Q: What does HSE06-D3(BJ)//r2SCAN+rVV10 with a ωB97M-V cluster correction give for the etch step (*Ge)2(*GeI)GeI + H2O(g) + H2O(g) → (*Ge)2(*GeI)Ge(OH) + HI(g) + H2O(g) (H2O replacing I, with a second H2O as the proton's relay) on (2×1) Ge(100) with I on every dimer atom, one each (cell area 1.28 nm²) (remark: not checked against measurements)?
A: The total binding energy of the two co-adsorbed molecules before reaction (negative if bound) is -0.60 eV, the ΔE (separated reactants → separated products) is 0.84 eV, the reaction energy before product desorption, relative to the separated reactants is 0.25 eV and the combined desorption energy of the two gas-phase products is 0.59 eV.

Q: What does r2SCAN+rVV10 give for the etch step (*O)2SiF2 + HF(g) + H2O(g) → (*O)SiF3 + *OH + H2O(g) (HF breaking the Si-O back bond, with H2O as the proton's relay; once the site has reacted with 1 HF) on a-SiO2 slab carrying 1.4 free OH per nm² of surface (reacting Si: initial d(Si-F) = 1.58, 1.58 Å, d(Si-O) = 1.59, 1.61 Å, 1.61 Å bond broken, 1.45 nm² supercell) (remark: not checked against measurements; one patch of a glass that a learned potential made; one site of one small amorphous model; the surface is metastable, as it has a lower form)?
A: The total binding energy of the two coadsorbed reactants relative to the free molecules and surface (negative if bound) is -1.34 eV and the energy of the adsorbed products relative to the separated reactants is -1.50 eV.

Task: estimate the RPBE//r2SCAN+rVV10 result for the etch step (*N)(*O)2Si(NH2) + HF(g) + NH3(g) → (*N)(*O)2SiF + NH3(g) + NH3(g) (HF replacing NH2, with NH3 as the proton's relay) on a-Si2N2O (1.7 NH2 nm⁻², 3.4 OH nm⁻², 3.4 NH nm⁻²) (reacting Si: initial d(Si-O) = 1.63, 1.64 Å, d(Si-N) = 1.71, 1.72 Å, 1.71 Å bond broken, 1.18 nm² supercell) (remark: not checked against measurements; a proton is already shared or passed in the adsorbed state; one patch of a glass that a learned potential made; one site of one small amorphous model; other bonds change too; the surface is metastable, as it has a lower form).
Answer: total binding energy of the two coadsorbed reactants relative to the free molecules and surface (negative if bound) -0.79 eV

Task: estimate the r2SCAN+rVV10 result for the etch step *GaF2 + *N + HF(g) + H2O(g) → *GaF2-F + *N-H + H2O(g), where F is shared with Ga (HF splitting its H-F bond over GaF2 and N, with H2O as the proton's relay) on GaN(0001) with three F for every four top Ga atoms (cell area 1.05 nm²) (remark: not checked against measurements; the polar slab has an unscreened field).
Answer: total binding energy of the two co-adsorbed molecules before reaction (negative if bound) -3.26 eV

Q: What does HSE06-D3(BJ)//r2SCAN+rVV10 give for the etch step (*N)2(*NH)SiCl + HF(g) + H2O(g) → (*N)2SiClF + *NH2 + H2O(g) (HF breaking the Si-N back bond (to *NH), with H2O as the proton's relay) on β-Si3N4(0001) with Cl and NH coverages of 6.0 and 6.0 nm⁻² (in-plane cell area of 1.50 nm²) (remark: not checked against measurements)?
A: The total binding energy of the two coadsorbed reactants relative to the free molecules and surface (negative if bound) is -0.67 eV.

Q: What does rev-vdW-DF2//r2SCAN+rVV10 give for the etch step (*Ge)(*Si)(*SiH)Ge(OH) + H2O(g) + H2O(g) → (*Ge)(*Si)Ge(OH)2 + *SiH2 + H2O(g) (H2O breaking the Ge-Si dimer bond, with a second H2O as the proton's relay) on Si0.5Ge0.5(100)-(2×1), with one H on each dimer atom (at the Ge that starts bonded to O at 1.81, Si at 2.40, Si at 2.48 and Ge at 2.45 Å, whose 2.48 Å bond breaks, 1.22 nm² cell) (remark: not checked against measurements; one random arrangement of the alloy)?
A: The total binding energy of the two coadsorbed reactants relative to the free molecules and surface (negative if bound) is -0.91 eV, the ΔE_rxn with reactants and products at infinite separation is -0.31 eV, the energy of the adsorbed products relative to the separated reactants is -0.68 eV and the desorption energy E_des of the volatile product is 0.36 eV.

Task: estimate the r2SCAN+rVV10 result for the etch step *Hf + *OH + HF(g) + NH3(g) → *Hf-F + H2O(g) + NH3(g) (HF turning OH into H2O, with NH3 as the proton's relay) on monoclinic HfO2(001) with 7.6 bridging OH nm⁻² (cell area 1.06 nm²) (remark: not checked against measurements).
Answer: total binding energy of the two co-adsorbed molecules before reaction (negative if bound) -1.28 eV, ΔE (separated reactants → separated products) 0.49 eV and overall reaction energy at the most favorable site found, separated reactants to separated products -0.47 eV

Task: estimate the r2SCAN+rVV10 result for the reaction N-AlCl2* + NH3 + NH3 → N-AlCl(NH2)* + NH3·HCl (co-reactant's ligand exchange; following N-H* + AlCl3 → N-AlCl2* + HCl; the grafted Al is bonded to one N and two NH2 of the surface) on AlN(10-10) passivated with one NH2 group per top-layer Al and one H atom per top-layer N (simulation cell of area 0.93 nm²) (remark: not checked against measurements).
Answer: coadsorption energy of both molecules in the pre-reaction state, negative when bound -0.95 eV

Q: What does RPBE//r2SCAN+rVV10 give for the etch step *Ga + *OH + HCl(g) + H2O(g) → *Ga-Cl + H2O(g) + H2O(g) (HCl turning OH into H2O, with H2O as the proton's relay) on (110) surface of GaAs capped with one OH on each top-layer Ga and one H on each top-layer As (cell area 1.35 nm²) (remark: not checked against measurements; the surface is metastable, as it has a lower form)?
A: The total binding energy of the two co-adsorbed molecules before reaction (negative if bound) is -0.41 eV, the ΔE (separated reactants → separated products) is -0.47 eV, the overall reaction energy at the most favorable site found, separated reactants to separated products is -0.68 eV and the reaction energy before product desorption, relative to the separated reactants is -0.95 eV.

Q: What does RPBE//r2SCAN+rVV10 give for the etch step *GeF + *O + HF(g) + HF(g) → *GeF-F + *O-H + HF(g) (HF splitting its H-F bond over GeF and O, with a second HF as the proton's relay) on fluorinated rutile GeO2(110) with 5.6 terminal and 5.6 bridging F per nm² (in-plane cell area of 1.07 nm²) (remark: not checked against measurements; sensitive to the slab's thickness)?
A: The total binding energy of the two coadsorbed reactants relative to the free molecules and surface (negative if bound) is -0.15 eV.